First-principles data

## α-alumina (space group #167), Ag_Al, charge 0, spin 1, about C3 symmetry, nucleus: O with 3 Al at 1.84 to 1.99 Å and 1 Ag at 2.13 Å, 2.13 Å from the atom with the most spin, mean of 3 alike
HSE06 hybrid DFT results
¹⁷O A-tensor eigenvalue of smallest magnitude: -12.9 MHz
¹⁷O A-tensor eigenvalue of intermediate magnitude: -12.9 MHz
¹⁷O principal hyperfine coupling constant (largest in magnitude): -62.0 MHz
core spin-polarisation contribution to A_iso(¹⁷O): 13.2 MHz

## baddeleyite-type hafnium oxide, Rh_Hf, charge +1, spin 1, about C1 symmetry, nucleus: O with 1 Rh at 1.90 Å and 2 Hf at 2.09 to 2.17 Å, 1.9 Å from the atom with the most spin
HSE06 hybrid DFT results
¹⁷O A-tensor eigenvalue of smallest magnitude: 3.72 MHz
¹⁷O A-tensor eigenvalue of intermediate magnitude: 5.85 MHz
¹⁷O principal hyperfine coupling constant (largest in magnitude): -29.8 MHz
core spin-polarisation contribution to A_iso(¹⁷O): 8.23 MHz

## β-Ga2O3 (space group C2/m), Fe on Ga's site next to Ge on Ga's site, charge 0, spin 2, on the Ga site with 4 O at a mean 1.84 Å and the Ga site with 6 O at a mean 2.00 Å, about C1 symmetry, nucleus: O with 3 Ga at 1.84 to 2.02 Å and 1 Fe at 2.19 Å, 2.19 Å from the atom with the most spin
HSE06 hybrid DFT results
¹⁷O A-tensor eigenvalue of smallest magnitude: -7.71 MHz
¹⁷O A-tensor eigenvalue of intermediate magnitude: -8.24 MHz
¹⁷O principal hyperfine coupling constant (largest in magnitude): -13.6 MHz
core spin-polarisation contribution to A_iso(¹⁷O): 0.91 MHz

## monoclinic ZrO2 (space group P21/c), Rh on Zr's site, charge +2, spin 3/2, about C1 symmetry, nucleus: O with 1 Rh at 1.83 Å and 2 Zr at 2.29 to 2.56 Å, 1.83 Å from the atom with the most spin
HSE06 hybrid DFT results
remark: a lower, rearranged state exists
¹⁷O A-tensor eigenvalue of smallest magnitude: 14.2 MHz
¹⁷O A-tensor eigenvalue of intermediate magnitude: -22.1 MHz
¹⁷O principal hyperfine coupling constant (largest in magnitude): -41.0 MHz
core spin-polarisation contribution to A_iso(¹⁷O): 26.1 MHz

## rutile (titanium dioxide), Ni_Ti, charge +1, spin 1/2, about C1 symmetry, nucleus: O with 1 Ni at 1.88 Å and 2 Ti at 1.90 to 2.10 Å, 2.6 Å from the atom with the most spin
HSE06 hybrid DFT results
remark: this charge is never the stable one; the ground state is unsure
¹⁷O A-tensor eigenvalue of smallest magnitude: 0.26 MHz
¹⁷O A-tensor eigenvalue of intermediate magnitude: -0.70 MHz
¹⁷O principal hyperfine coupling constant (largest in magnitude): -17.6 MHz
core spin-polarisation contribution to A_iso(¹⁷O): 4.31 MHz

## HfZrO4 (space group Pc), Ga on Hf's site next to N on O's site, polar orthorhombic phase, Hf and Zr in alternate (001) planes, charge +3, spin 1/2, on the O site with 1 Hf and 2 Zr at a mean 2.11 Å, about C1 symmetry, nucleus: O with 2 Zr at 2.05 to 2.17 Å and 1 Hf at 2.12 Å, 3.92 Å from the atom with the most spin
HSE06 hybrid DFT results
¹⁷O A-tensor eigenvalue of smallest magnitude: -0.75 MHz
¹⁷O A-tensor eigenvalue of intermediate magnitude: -0.77 MHz
¹⁷O principal hyperfine coupling constant (largest in magnitude): -3.70 MHz
core spin-polarisation contribution to A_iso(¹⁷O): 0.62 MHz

## zircon-type hafnium silicate, (F_O–V_Hf) defect complex, charge 0, spin 1/2, about C1 symmetry, nucleus: O with 1 Si at 1.61 Å and 2 Hf at 2.13 to 2.27 Å, 2.73 Å from the atom with the most spin
HSE06 hybrid DFT results
remark: this charge is never the stable one
¹⁷O A-tensor eigenvalue of smallest magnitude: 2.92 MHz
¹⁷O A-tensor eigenvalue of intermediate magnitude: 3.11 MHz
¹⁷O principal hyperfine coupling constant (largest in magnitude): -11.0 MHz
core spin-polarisation contribution to A_iso(¹⁷O): 3.62 MHz

## alpha-quartz SiO2 (space group P3221), Mg on Si's site next to Mg on Si's site, charge -1, spin 1/2, about C1 symmetry, nucleus: O with 1 O at 1.32 Å and 1 Si at 1.70 Å, 1.32 Å from the atom with the most spin
HSE06 hybrid DFT results
¹⁷O A-tensor eigenvalue of smallest magnitude: 19.4 MHz
¹⁷O A-tensor eigenvalue of intermediate magnitude: 23.8 MHz
¹⁷O principal hyperfine coupling constant (largest in magnitude): -128 MHz
core spin-polarisation contribution to A_iso(¹⁷O): 38.7 MHz

## rutile germanium dioxide, (Ga_Ge–Si_Ge) defect complex, charge 0, spin 1/2, about Cs symmetry, nucleus: O with 1 Si at 1.84 Å, 1 Ge at 2.05 Å and 1 Ga at 2.08 Å, with the most spin
HSE06 hybrid DFT results
¹⁷O A-tensor eigenvalue of smallest magnitude: 64.2 MHz
¹⁷O A-tensor eigenvalue of intermediate magnitude: 64.9 MHz
¹⁷O principal hyperfine coupling constant (largest in magnitude): -298 MHz
core spin-polarisation contribution to A_iso(¹⁷O): 103 MHz

## rock-salt magnesium oxide, Na_Mg, charge 0, spin 1/2, about Cs symmetry, nucleus: O with 6 Mg at 2.09 to 2.14 Å, 2.88 Å from the atom with the most spin
HSE06 hybrid DFT results
remark: HSE06, which gave the structure, may spread the hole too far; its structure isn't quite that of the measured centre
¹⁷O A-tensor eigenvalue of smallest magnitude: 6.44 MHz
¹⁷O A-tensor eigenvalue of intermediate magnitude: 6.49 MHz
¹⁷O principal hyperfine coupling constant (largest in magnitude): -24.7 MHz
core spin-polarisation contribution to A_iso(¹⁷O): 8.72 MHz

## cubic yttrium oxide, (Al_Y–H_i) defect complex, charge 0, spin 1/2, on the Y site with 6 O at a mean 2.28 Å, about C1 symmetry, nucleus: O with 4 Y at 2.23 to 2.31 Å and 1 H at 2.49 Å, 2.49 Å from the atom with the most spin
HSE06 hybrid DFT results
remark: this charge is never the stable one
¹⁷O A-tensor eigenvalue of smallest magnitude: -4.49 MHz
¹⁷O A-tensor eigenvalue of intermediate magnitude: -4.59 MHz
¹⁷O principal hyperfine coupling constant (largest in magnitude): -22.0 MHz
core spin-polarisation contribution to A_iso(¹⁷O): 4.68 MHz

## hexagonal La2O3 (space group P-3m1), Hf on La's site next to a vacancy of La, charge +1, spin 1/2, about C1 symmetry, nucleus: O with 1 O at 1.33 Å and 2 La at 2.63 to 2.79 Å, part of the defect and with the most spin
HSE06 hybrid DFT results
remark: a lower, rearranged state exists
¹⁷O A-tensor eigenvalue of smallest magnitude: 53.0 MHz
¹⁷O A-tensor eigenvalue of intermediate magnitude: 56.2 MHz
¹⁷O principal hyperfine coupling constant (largest in magnitude): -236 MHz
core spin-polarisation contribution to A_iso(¹⁷O): 80.6 MHz

## zircon (ZrSiO4), P_Si, charge -2, spin 1/2, about C1 symmetry, nucleus: O with 2 Zr at 1.92 to 2.02 Å, 2.67 Å from the atom with the most spin
HSE06 hybrid DFT results
remark: this charge is never the stable one
¹⁷O A-tensor eigenvalue of smallest magnitude: -24.6 MHz
¹⁷O A-tensor eigenvalue of intermediate magnitude: -24.9 MHz
¹⁷O principal hyperfine coupling constant (largest in magnitude): -31.4 MHz
core spin-polarisation contribution to A_iso(¹⁷O): 1.06 MHz

## antiferrodistortive strontium titanate, Pt_Ti, charge +1, spin 1/2, about C1 symmetry, nucleus: O with 2 Ti at 1.88 to 2.04 Å and 2 Sr at 2.66 to 2.68 Å, 4.24 Å from the atom with the most spin
HSE06 hybrid DFT results
remark: some of the distortion may be the host's own
¹⁷O A-tensor eigenvalue of smallest magnitude: 0.85 MHz
¹⁷O A-tensor eigenvalue of intermediate magnitude: 0.92 MHz
¹⁷O principal hyperfine coupling constant (largest in magnitude): -8.02 MHz
core spin-polarisation contribution to A_iso(¹⁷O): 2.51 MHz